With r2SCAN+rVV10, we obtain for Ga3Ba12O4 (Im-3) a real relative permittivity (n² − k²) at 633 nm of 0.31 and an imaginary permittivity ε″ at 633 nm of 8.8.